Relaxed structures from a DFT study of Te on As's site next to a vacancy of As in AlAs (F-43m)

They can include metastable forms and reference structures, such as a clean host or a free molecule. Learned potentials proposed many of the starting structures, and made any amorphous part.

A periodic cell (Al128As126Te, charge +2), relaxed in r2SCAN:
255
Lattice="-11.3575 11.3575 11.3575 11.3575 -11.3575 11.3575 11.3575 11.3575 -11.3575" pbc="T T T"
As 7.113 7.111 -7.105
As 12.781 7.106 -7.107
As 9.944 9.943 -7.105
As 7.1 12.776 -7.1
Al 11.376 5.686 -5.679
Al 8.532 8.538 -5.673
Al 5.681 11.365 -5.675
Al 8.516 14.194 -5.677
Al 5.676 17.025 -5.677
Al 5.759 5.794 -5.575
As 12.787 4.264 -4.262
As 18.445 4.26 -4.261
As 9.948 7.105 -4.264
As 7.1 9.942 -4.256
As 4.26 12.778 -4.255
As 9.935 12.776 -4.259
As 7.095 15.613 -4.258
As 4.239 7.123 -4.227
Al 11.388 2.848 -2.831
Al 17.031 2.84 -2.839
Al 8.563 5.707 -2.803
Al 14.203 5.684 -2.837
Al 5.682 8.544 -2.819
Al 11.365 8.527 -2.831
Al 8.519 11.363 -2.833
Al 5.68 14.196 -2.833
Al 5.865 3.049 -2.618
As 12.786 1.416 -1.414
As 18.445 1.417 -1.417
As 4.219 4.278 -1.386
As 9.957 4.256 -1.411
As 15.613 4.259 -1.418
As 7.099 7.103 -1.416
As 12.778 7.099 -1.418
As 4.252 9.948 -1.413
As 9.937 9.941 -1.416
As 7.103 12.78 -1.41
As 4.258 15.618 -1.42
Al 11.364 -0.001 0.002
Al 17.03 -0.002 0.003
Al 2.811 2.816 0.026
Al 14.202 2.84 0.006
Al 19.855 2.834 0.01
Al 8.542 2.856 0.023
Al 5.696 5.702 0.03
Al 11.371 5.685 0.013
Al 17.036 5.674 -0.002
Al 2.838 8.518 -0.002
Al 8.522 8.527 0.009
Al 0.007 11.349 -0.009
Al 5.677 11.365 0.003
Al 2.84 14.197 -0.003
Al 0.004 17.043 -0.004
As 12.775 -1.426 1.427
As 18.452 -1.423 1.422
As 4.254 1.42 1.427
As 9.941 1.412 1.424
As 15.615 1.418 1.424
As 1.41 4.26 1.423
As 7.098 4.256 1.427
As 12.779 4.256 1.425
As 18.445 4.258 1.428
As -1.423 7.098 1.423
As 4.25 7.101 1.426
As 9.934 7.095 1.42
As 15.608 7.092 1.417
As 1.421 9.936 1.418
As 7.09 9.938 1.417
As 12.768 9.933 1.422
As -1.41 12.781 1.413
As 4.257 12.782 1.419
As 1.423 15.625 1.412
Al 11.337 -2.832 2.839
Al 17.029 -2.825 2.846
Al 2.833 -0.003 2.846
Al 8.504 0.001 2.837
Al 14.191 0.005 2.84
Al 19.877 0.001 2.835
Al -0.007 2.834 2.841
Al 5.676 2.837 2.85
Al 11.358 2.842 2.846
Al 17.031 2.837 2.845
Al -2.838 5.669 2.837
Al 2.838 5.671 2.844
Al 8.52 5.681 2.848
Al 14.195 5.673 2.847
Al 0.013 8.505 2.832
Al 5.679 8.52 2.844
Al 11.345 8.515 2.842
Al -2.795 11.321 2.81
Al 2.846 11.355 2.834
Al 8.502 11.36 2.837
Al 0.018 14.196 2.832
Al 5.673 14.204 2.837
Al -2.824 17.034 2.842
Al 2.843 17.064 2.811
Al 0.004 19.879 2.832
As 9.899 9.917 4.245
As 4.253 15.635 4.24
As 12.753 -4.252 4.285
As 4.258 -1.42 4.257
As 9.925 -1.418 4.259
As 15.614 -1.412 4.263
As 1.416 1.419 4.259
As 7.095 1.418 4.262
As 12.774 1.419 4.262
As -1.423 4.256 4.261
As 4.255 4.254 4.262
As 9.935 4.257 4.262
As 15.612 4.256 4.264
As -4.259 7.091 4.262
As 1.422 7.092 4.261
As 7.087 7.09 4.259
As 12.767 7.095 4.257
As -1.401 9.928 4.261
As 4.256 9.936 4.259
As -4.216 12.781 4.257
As 1.43 12.779 4.253
As 7.087 12.779 4.257
As -1.405 15.619 4.256
Al 8.522 -2.854 5.676
Al 2.84 -2.837 5.678
Al 14.192 -2.818 5.678
Al -0.001 0.003 5.681
Al 5.68 -0.007 5.679
Al 11.35 0.002 5.676
Al 2.837 2.834 5.68
Al 8.516 2.838 5.681
Al 14.194 2.838 5.683
Al 0.001 5.672 5.675
Al 5.673 5.672 5.681
Al 11.351 5.676 5.684
Al -2.816 8.494 5.662
Al 2.844 8.512 5.677
Al 8.498 8.507 5.683
Al 14.169 8.491 5.701
Al 0.03 11.348 5.67
Al 11.302 11.322 5.662
Al 5.673 11.356 5.678
Al -2.775 14.189 5.686
Al 2.848 14.206 5.669
Al 8.501 14.188 5.687
Al 5.673 17.038 5.672
As 4.257 -4.259 7.094
As 9.951 -4.284 7.096
As 1.418 -1.419 7.097
As 7.104 -1.429 7.095
As 12.769 -1.418 7.1
As 4.26 1.416 7.097
As 9.935 1.419 7.099
As 1.416 4.255 7.099
As 7.1 4.26 7.099
As 12.774 4.258 7.098
As -1.417 7.093 7.106
As 4.257 7.093 7.1
As 9.94 7.109 7.098
As 15.612 7.091 7.098
As -4.242 9.928 7.126
As 1.428 9.931 7.102
As 7.087 9.935 7.1
As -1.381 12.776 7.1
As 4.256 12.78 7.095
As 9.927 12.773 7.103
As -4.216 15.618 7.094
Al 8.502 -5.676 8.515
Al 14.167 -5.679 8.517
Al 5.677 -2.843 8.51
Al 11.352 -2.846 8.513
Al 2.836 0.002 8.514
Al 8.519 -0.007 8.512
Al 14.194 0.003 8.516
Al -0.008 2.841 8.516
Al 5.681 2.835 8.51
Al 11.357 2.837 8.515
Al -2.854 5.681 8.517
Al 2.834 5.678 8.512
Al 8.519 5.682 8.516
Al 14.191 5.671 8.521
Al -5.716 8.521 8.523
Al 0.006 8.516 8.519
Al 5.672 8.514 8.52
Al 11.356 8.53 8.525
Al -2.794 11.368 8.507
Al 2.845 11.356 8.519
Al 8.502 11.357 8.518
Al 11.303 -8.501 8.553
As -7.135 10.066 9.81
As 7.09 -4.257 9.937
As 12.768 -4.262 9.942
As 4.252 -1.427 9.927
As 9.937 -1.424 9.935
As 1.411 1.418 9.936
As 7.1 1.416 9.933
As 12.776 1.421 9.936
As -1.432 4.259 9.935
As 4.257 4.255 9.93
As 9.944 4.266 9.932
As -4.274 7.113 9.93
As 1.418 7.091 9.944
As 7.095 7.096 9.94
As 12.779 7.11 9.928
As -1.418 9.935 9.94
As 4.256 9.93 9.946
As 9.928 9.939 9.936
As -4.242 12.749 9.947
As 9.899 -7.085 9.958
Al 8.522 -2.849 11.348
Al 5.682 -0.02 11.331
Al 2.835 2.84 11.336
Al 8.532 2.833 11.337
Al -0.021 5.679 11.349
Al 5.671 5.671 11.343
Al -8.522 8.584 11.291
Al 11.356 11.351 11.345
Al 11.345 -5.682 11.36
Al 2.838 -2.838 11.357
Al -0.006 0.004 11.363
Al -2.836 2.841 11.372
Al -5.686 5.687 11.354
Al -2.851 8.52 11.355
Al 2.832 8.514 11.361
Al 8.512 8.516 11.359
Al -5.716 11.352 11.354
As -7.108 7.145 12.73
As 9.94 -9.938 12.766
As 7.099 -1.424 12.772
As -1.407 1.421 12.801
As 4.239 1.388 12.752
As 1.396 4.233 12.77
As -4.265 4.265 12.775
As 7.113 4.265 12.764
As -1.429 7.099 12.776
As 4.266 7.083 12.793
As 9.937 7.099 12.776
As -9.935 9.947 12.765
As -4.274 9.945 12.762
Al 5.759 2.735 14.081
Al 2.726 5.74 14.135
Al 5.696 -2.87 14.173
Al 2.81 0 14.197
Al 0.006 2.833 14.245
Al -2.848 5.679 14.196
Al -5.686 8.521 14.188
As 4.219 -1.454 15.597
As -1.433 4.25 15.625
As -4.265 7.1 15.61
As 1.431 1.388 15.68
Te 4.198 4.099 15.777
Al 5.866 -0.223 16.826
Al 0.006 5.63 17.042
Al 2.792 2.339 17.536
As 1.413 -1.396 18.438
As 1.432 4.195 18.487
Al 2.832 0.199 19.676
As 1.413 1.437 21.272

A periodic cell (Al128As126Te, charge +2), relaxed in HSE06:
255
Lattice="-11.3653 11.3653 11.3653 11.3653 -11.3653 11.3653 11.3653 11.3653 -11.3653" pbc="T T T"
Al 11.254 8.449 -8.426
As 7.099 7.1 -7.101
As 9.92 9.963 -7.073
As 7.102 12.793 -7.102
Al 5.676 5.68 -5.676
Al 8.499 8.519 -5.664
Al 13.966 8.3 -5.426
As 7.1 4.261 -4.258
As 4.259 7.096 -4.253
As 9.941 7.101 -4.259
As 7.094 9.95 -4.256
Al 5.69 14.197 -2.851
Al 5.678 2.846 -2.835
Al 11.358 2.826 -2.829
Al 2.839 5.677 -2.827
Al 8.516 5.677 -2.832
Al 14.191 5.653 -2.814
Al 5.675 8.525 -2.839
Al 11.34 8.507 -2.809
Al 8.523 11.365 -2.844
As 1.447 1.442 -1.425
As 7.107 1.428 -1.417
As 12.788 1.417 -1.415
As 18.476 1.42 -1.412
As 4.259 4.248 -1.397
As 9.948 4.264 -1.421
As 15.636 4.254 -1.413
As 7.103 7.111 -1.424
As 12.789 7.102 -1.414
As 4.257 9.944 -1.422
As 9.94 9.952 -1.413
As 7.105 12.783 -1.422
As 4.256 15.613 -1.429
Al 5.678 0.03 0.001
Al 11.37 0 0.008
Al 17.042 0.003 0.001
Al 2.848 2.835 0.049
Al 14.203 2.837 0.008
Al 8.526 2.852 0.003
Al -0.001 5.689 0
Al 5.679 5.698 -0.003
Al 11.363 5.679 0.009
Al 2.833 8.527 -0.002
Al 8.521 8.522 0.005
Al 5.684 11.356 -0.006
Al 2.84 14.185 -0.008
Al 8.536 14.192 -0.007
Al 0.001 17.031 0.001
Al 5.717 16.999 -0.031
As 7.14 -1.378 1.399
As 12.788 -1.418 1.426
As 18.461 -1.421 1.425
As -1.425 1.442 1.448
As 9.947 1.429 1.419
As 15.628 1.421 1.425
As 1.428 4.275 1.429
As 7.125 4.302 1.406
As 12.787 4.263 1.424
As 4.259 7.113 1.419
As 9.954 7.113 1.421
As 1.4 9.949 1.4
As 7.104 9.946 1.421
As 4.259 12.773 1.415
As 1.417 15.61 1.417
As 7.112 15.607 1.424
As 4.253 18.42 1.414
As 4.291 1.41 1.484
Te 1.593 -1.354 1.593
Al 11.375 -2.84 2.844
Al 17.04 -2.846 2.845
Al 14.207 0.001 2.847
Al 19.868 0.003 2.84
Al 0.049 2.835 2.848
Al 11.366 2.847 2.847
Al 17.046 2.848 2.839
Al 5.72 2.895 2.821
Al -2.827 5.677 2.839
Al 8.535 5.703 2.847
Al 14.208 5.682 2.844
Al -0.003 8.527 2.834
Al 5.683 8.527 2.841
Al 11.372 8.528 2.844
Al 2.831 11.354 2.831
Al 8.53 11.358 2.84
Al -0.008 14.185 2.841
Al 5.692 14.172 2.832
Al 8.55 0.029 2.868
Al 2.85 5.697 2.851
Al 2.85 16.977 2.85
Al 3.363 0.066 3.363
As 7.079 1.428 4.245
As 7.119 -4.288 4.295
As 12.788 -4.261 4.263
As 9.951 -1.418 4.262
As 15.625 -1.424 4.266
As 1.483 1.41 4.291
As 12.785 1.423 4.262
As -1.397 4.248 4.26
As 4.266 4.268 4.266
As 9.934 4.259 4.263
As 15.628 4.263 4.263
As -4.253 7.096 4.259
As 1.419 7.113 4.26
As 7.105 7.112 4.265
As 12.784 7.1 4.263
As -1.422 9.944 4.257
As 4.259 9.946 4.259
As 9.949 9.944 4.264
As 1.414 12.773 4.259
As 7.11 12.775 4.266
As -1.429 15.613 4.257
As 4.263 15.583 4.264
As 1.414 18.42 4.254
Al 5.467 0.012 5.467
Al 11.362 -5.67 5.683
Al 8.518 -2.802 5.69
Al 14.206 -2.844 5.69
Al 0.001 0.03 5.678
Al 11.371 0.005 5.686
Al 17.044 0.001 5.68
Al -2.836 2.846 5.678
Al 8.51 2.841 5.688
Al 14.208 2.84 5.68
Al 2.821 2.895 5.72
Al -5.677 5.68 5.677
Al -0.004 5.698 5.68
Al 5.682 5.695 5.683
Al 11.361 5.68 5.681
Al -2.84 8.525 5.675
Al 2.841 8.527 5.683
Al 8.527 8.528 5.685
Al -0.007 11.356 5.685
Al 5.684 11.356 5.685
Al -2.852 14.197 5.691
Al 2.832 14.172 5.693
Al 8.526 14.197 5.685
Al -0.032 16.999 5.717
Al 5.672 16.995 5.672
As 6.963 -1.382 6.964
As 7.107 -7.109 7.107
As 12.785 -7.093 7.102
As 4.295 -4.288 7.119
As 9.927 -4.248 7.095
As 1.399 -1.378 7.141
As 12.783 -1.422 7.103
As -1.418 1.428 7.107
As 4.244 1.428 7.079
As 9.929 1.416 7.093
As 15.625 1.419 7.101
As -4.259 4.261 7.101
As 1.405 4.301 7.126
As 7.101 4.27 7.101
As 12.778 4.254 7.099
As -7.101 7.1 7.1
As -1.425 7.111 7.103
As 4.264 7.112 7.106
As 9.946 7.105 7.106
As -4.257 9.95 7.094
As 1.42 9.946 7.105
As 7.113 9.946 7.113
As -7.102 12.793 7.102
As -1.423 12.783 7.105
As 4.266 12.775 7.111
As 1.423 15.607 7.112
Al 11.365 -8.507 8.518
Al 8.522 -5.673 8.523
Al 5.689 -2.802 8.519
Al 11.355 -2.835 8.521
Al 8.449 -0.001 8.45
Al 14.205 -0.003 8.521
Al 5.687 2.841 8.511
Al 11.356 2.834 8.52
Al 0.002 2.852 8.527
Al -2.833 5.677 8.516
Al 2.846 5.702 8.536
Al 8.524 5.686 8.525
Al 14.211 5.668 8.505
Al -5.665 8.519 8.499
Al 0.005 8.522 8.521
Al 5.684 8.528 8.527
Al 11.371 8.529 8.51
Al -2.845 11.365 8.524
Al 2.84 11.358 8.531
Al 8.531 11.369 8.532
Al 5.684 14.197 8.527
Al 2.868 0.029 8.551
As 9.944 -7.097 9.944
As 12.778 -4.258 9.942
As 7.095 -4.248 9.928
As 9.893 -1.411 9.894
As 1.419 1.429 9.947
As 7.092 1.416 9.93
As 12.776 1.415 9.936
As -1.421 4.264 9.949
As 4.262 4.258 9.934
As 9.942 4.26 9.943
As -4.259 7.101 9.941
As 7.106 7.105 9.947
As 12.778 7.087 9.934
As 4.264 9.944 9.95
As -7.073 9.963 9.921
As -1.414 9.952 9.941
As 4.262 -1.418 9.952
As 1.42 7.113 9.954
As 9.964 9.936 9.965
Al 11.313 -11.26 11.314
Al 11.334 -0.006 11.335
Al -8.427 8.449 11.255
Al -2.81 8.507 11.341
Al 8.518 -8.507 11.366
Al 5.682 -5.67 11.363
Al 2.844 -2.84 11.376
Al 8.52 -2.835 11.355
Al 0.008 0 11.37
Al 5.686 0.005 11.371
Al 2.846 2.847 11.367
Al 8.519 2.834 11.356
Al 0.008 5.679 11.364
Al 5.681 5.68 11.361
Al 2.843 8.528 11.373
Al 8.51 8.529 11.372
As 7.102 -7.093 12.785
As 4.263 -4.261 12.789
As 9.941 -4.258 12.779
As 1.426 -1.418 12.788
As 7.103 -1.422 12.784
As -1.415 1.417 12.788
As 4.262 1.423 12.786
As 9.936 1.415 12.776
As 1.423 4.263 12.788
As 7.099 4.254 12.778
As -1.415 7.102 12.79
As 4.262 7.1 12.785
As 9.933 7.087 12.779
Al -5.427 8.301 13.967
Al 5.689 -2.844 14.207
Al 2.847 0.001 14.208
Al 8.52 -0.003 14.206
Al 0.007 2.837 14.204
Al 5.68 2.841 14.208
Al -2.815 5.653 14.192
Al 2.843 5.682 14.208
Al 8.505 5.668 14.212
As 4.265 -1.424 15.626
As 1.425 1.421 15.628
As 7.101 1.419 15.625
As -1.414 4.254 15.636
As 4.262 4.263 15.628
Al 2.845 -2.846 17.041
Al 0.001 0.003 17.043
Al 5.679 0.001 17.045
Al 2.838 2.848 17.047
As 1.424 -1.421 18.462
As -1.413 1.42 18.476
Al 2.84 0.003 19.869

A periodic cell (Al128As126Te), relaxed in r2SCAN:
255
Lattice="-11.3575 11.3575 11.3575 11.3575 -11.3575 11.3575 11.3575 11.3575 -11.3575" pbc="T T T"
As 12.776 7.116 -7.112
As 9.904 9.931 -7.092
Al 11.371 5.689 -5.686
Al 8.502 8.51 -5.671
Al 5.67 11.353 -5.664
Al 11.314 11.35 -5.663
Al 8.477 14.203 -5.651
As 7.122 4.259 -4.258
As 9.944 7.103 -4.264
As 4.265 7.062 -4.224
As 7.087 9.929 -4.244
As 4.261 12.778 -4.241
As 9.907 12.781 -4.245
As 7.078 15.634 -4.228
Al 14.212 5.723 -2.885
Al 11.371 8.525 -2.85
Al 8.552 5.674 -2.835
Al 5.677 8.514 -2.818
Al 2.846 11.355 -2.821
Al 8.505 11.356 -2.823
Al 5.669 14.205 -2.815
Al 2.845 17.064 -2.817
As 1.379 1.383 -1.367
As 7.174 1.419 -1.388
As 10.012 4.282 -1.443
As 15.614 4.286 -1.448
As 1.396 7.09 -1.386
As 7.122 7.096 -1.42
As 12.801 7.119 -1.432
As 4.262 9.93 -1.399
As 9.946 9.938 -1.423
As 1.421 12.777 -1.412
As 7.093 12.779 -1.403
As 4.257 15.632 -1.4
As 1.435 18.491 -1.401
Te 4.174 4.054 -1.215
Al 11.388 0.001 0.004
Al 19.849 2.827 0.012
Al 8.608 2.872 -0.034
Al 14.212 2.852 -0.013
Al 11.402 5.698 0
Al 2.846 8.506 0.016
Al 8.543 8.52 0.01
Al 5.684 11.355 0.018
Al 2.839 14.203 0.008
Al 0.003 17.052 -0.002
Al 5.791 5.729 0.104
Al 5.756 0.391 0.381
Al 2.588 2.191 0.648
As 7.14 -1.382 1.436
As 9.971 1.417 1.421
As 15.621 1.422 1.417
As 21.269 1.411 1.427
As 7.174 4.226 1.42
As 12.804 4.267 1.424
As 18.437 4.267 1.421
As 4.251 7.075 1.445
As 9.963 7.096 1.423
As 1.414 9.925 1.421
As 7.108 9.928 1.428
As -1.417 12.774 1.42
As 4.26 12.778 1.426
As 1.419 15.627 1.419
As 1.334 21.268 1.41
As 1.379 4.206 1.456
Al 5.756 2.458 2.448
Al 2.665 0.262 2.577
Al 5.665 -2.763 2.825
Al 14.209 -0.005 2.844
Al 19.849 -0.004 2.843
Al 11.388 2.835 2.838
Al 2.857 5.58 2.849
Al 8.557 5.663 2.849
Al 0.006 8.49 2.842
Al 5.684 8.506 2.846
Al -2.83 11.348 2.843
Al 2.839 11.35 2.835
Al 8.528 11.353 2.849
Al 0.005 14.198 2.835
Al 5.686 14.203 2.837
Al 2.843 17.056 2.828
Al -0.044 19.86 2.846
Al 8.586 -0.031 2.87
Al -0.084 2.862 2.898
Al 17.025 2.852 2.854
Al 14.21 5.692 2.853
Al 11.373 8.522 2.851
As 4.34 4.029 4.049
As 4.182 -1.228 4.067
As 7.083 -4.218 4.241
As 7.14 1.403 4.221
As 1.438 7.053 4.242
As 7.102 7.065 4.244
As 4.265 15.63 4.245
As 9.997 -1.444 4.282
As 15.617 -1.436 4.275
As 1.334 1.429 4.286
As 12.802 1.42 4.27
As 18.436 1.42 4.27
As -1.487 4.285 4.296
As 9.975 4.253 4.265
As 15.625 4.288 4.292
As -4.276 7.12 4.278
As 12.795 7.112 4.279
As -1.412 9.922 4.264
As 4.256 9.926 4.252
As 9.946 9.932 4.274
As -4.25 12.768 4.269
As 1.425 12.775 4.253
As 7.102 12.776 4.258
As -1.411 15.619 4.258
Al 2.843 -2.729 5.568
Al 5.665 0.014 5.602
Al 2.853 2.822 5.612
Al 5.67 5.545 5.556
Al 5.677 -5.65 5.659
Al 14.201 -2.86 5.699
Al 8.522 -2.835 5.673
Al 11.389 -0.004 5.694
Al 8.531 2.829 5.654
Al 14.208 2.849 5.695
Al -5.689 5.728 5.732
Al -0.005 5.674 5.681
Al 11.377 5.68 5.688
Al -2.844 8.524 5.7
Al 2.847 8.482 5.662
Al 8.514 8.496 5.673
Al 0.015 11.346 5.674
Al -5.673 11.351 5.691
Al 5.673 11.351 5.665
Al -2.815 14.186 5.676
Al 2.853 14.201 5.66
Al -5.681 17.014 5.682
As 4.246 -4.187 7.026
As 4.277 7.013 7.019
As 7.087 -7.085 7.085
As 9.934 -4.263 7.102
As 1.419 -1.407 7.08
As 7.083 -1.402 7.057
As 12.794 -1.434 7.122
As 4.261 1.415 7.065
As 9.952 1.418 7.091
As 1.435 4.24 7.063
As 7.101 4.234 7.07
As 12.795 4.272 7.117
As -1.416 7.1 7.106
As 9.941 7.091 7.096
As 1.438 9.917 7.085
As 7.082 9.918 7.076
As -4.256 9.952 7.131
As -7.107 12.752 7.121
As -1.394 12.773 7.1
As 4.262 12.776 7.086
As 9.931 12.775 7.113
As 1.444 15.628 7.077
As -7.08 7.177 7.183
Al 8.504 -5.676 8.515
Al 14.108 -5.661 8.5
Al 5.677 -2.82 8.488
Al 11.347 -2.842 8.525
Al 2.843 0.011 8.498
Al 8.511 0.002 8.494
Al 0.003 2.84 8.502
Al 5.678 2.823 8.495
Al 11.364 2.842 8.519
Al -2.846 5.698 8.533
Al 2.845 5.656 8.49
Al 8.511 5.663 8.499
Al 0.019 8.509 8.517
Al 5.668 8.464 8.468
Al 11.353 8.515 8.523
Al -2.801 11.347 8.533
Al 2.853 11.344 8.504
Al 8.484 11.347 8.502
Al -5.566 14.092 8.467
Al 0.045 14.197 8.498
Al 5.672 14.205 8.506
Al 11.341 -8.532 8.565
Al -8.5 11.347 8.616
Al -5.687 8.641 8.652
As 9.905 -7.106 9.945
As 7.087 -4.246 9.923
As 4.265 -1.406 9.924
As 9.926 -1.417 9.931
As 1.419 1.419 9.927
As 7.104 1.42 9.928
As 4.257 4.239 9.922
As -1.415 4.263 9.932
As 9.943 4.264 9.933
As 1.438 7.079 9.925
As 7.078 7.067 9.919
As -1.383 9.931 9.944
As 4.268 9.904 9.908
As 9.871 9.901 9.911
As 1.447 12.772 9.93
As 7.079 12.775 9.929
As -4.257 7.127 9.962
As -7.017 10.148 10.168
Al 5.672 -5.667 11.348
Al 5.669 5.653 11.349
Al 2.85 8.502 11.347
Al 5.668 11.342 11.344
Al 11.273 11.299 11.334
Al 11.341 -5.726 11.371
Al 2.853 -2.821 11.353
Al 8.515 -2.844 11.354
Al 0.005 0.004 11.356
Al 5.686 0.002 11.351
Al 11.355 -0.006 11.356
Al -2.833 2.846 11.36
Al 2.839 2.831 11.351
Al 8.525 2.836 11.351
Al -5.679 5.702 11.374
Al 0.007 5.677 11.354
Al -2.826 8.543 11.367
Al 8.478 8.49 11.351
Al -8.504 8.585 11.375
As 9.931 -4.275 12.779
As 4.262 -4.247 12.778
As 1.425 -1.414 12.779
As 7.102 -1.419 12.778
As -1.417 1.418 12.78
As 4.26 1.413 12.776
As 7.093 4.242 12.775
As -4.254 4.269 12.777
As 1.421 4.25 12.777
As -7.097 7.131 12.781
As -1.406 7.105 12.778
As 4.261 7.08 12.776
As 9.907 7.084 12.773
As 1.444 9.927 12.776
As 7.079 9.926 12.777
Al 8.484 -5.663 14.207
Al 5.673 -2.826 14.203
Al 2.839 0.003 14.204
Al -0.003 2.841 14.202
Al 5.684 2.821 14.199
Al -2.847 5.702 14.195
Al 2.846 5.66 14.199
Al 8.505 5.662 14.197
Al 0.032 8.502 14.2
Al 5.67 8.503 14.201
As 4.256 -1.413 15.628
As 1.414 1.417 15.629
As 4.262 4.237 15.624
As -1.431 4.265 15.614
As 1.437 7.075 15.63
As 7.088 7.083 15.625
Al -2.842 2.842 17.041
Al 2.846 2.823 17.048
Al -0.01 5.671 17.038
Al 2.847 -2.823 17.072
Al 0.006 -0.003 17.064
As 1.438 -1.403 18.501
As 1.396 4.225 18.464
